At the MACE-MPA-0 (machine-learned potential) level, BaTi2HfO6 in P4/mmm shows a cell volume per atom of 12.2 Å³ per atom.
According to MACE-MPA-0 (machine-learned potential), ScAl2GaO6 in R3 has a heat of formation of -2.95 eV atom⁻¹.
According to LDA, CSi11 in C2 (remark: doubtful: the gap is so narrow that the bands may be inverted) has an electron effective mass of 0.30 m_e.
According to PET-OMAD-S (machine-learned potential), SnGe in Fmmm (applied [010]–[100] shear of +2.25%) (remark: without LO-TO splitting) has an ω_max(Γ) of 203 1/cm.
At the PBEsol level, HfNbN2 in P-6m2 shows a cell volume per atom of 11.1 Å³ per atom.
At the LAK level, MgCrO4 in I4_1/amd shows a directional harmonic mean hole mass ⟨1/mh*⟩⁻¹ of 3.344 m_e.
According to HSE06, Hg4SSe3 in P3m1 (+2.4% biaxial strain in the (0001) plane) has a calculated bandgap of 0.00 eV.
According to HSE06@PBE, Cs2Zn3N2Se in P6/mmm (under an applied pressure of 1.5 GPa) has a calculated lowest direct bandgap of 1.149 eV.
At the PBEsol level, a freestanding sheet of Tl2O shows an average in-plane Young's modulus of the sheet of 30.68 N/m.
At the PBEsol level, CoRuAl in F-43m shows a heat of formation of 0.25 eV atom⁻¹.
According to PBEsol, SnSi5Ge6 in C2 has an a of 12.58 Å, a length of lattice vector b of 5.630 Å, a lattice parameter c of 7.963 Å, a crystal density of 4.313 g/cm³, a ⟨dNN⟩ of 2.413 Å and a conventional unit cell angle β of 108.4 degrees.
According to PBE+D3, CuAu-I ordered InGaAs2 (remark: doubtful: the k-mesh, or the interpolation on it, may be too coarse) has an isotropic shear modulus μ (Hill approximation) of 30.17 GPa, a Hill Young's modulus EH of 77.03 GPa, a C11 of 101.5 GPa, a C12 of 26.33 GPa, a VRH Poisson's ratio of 0.276 and a HV (empirical estimate) of 4.556 GPa.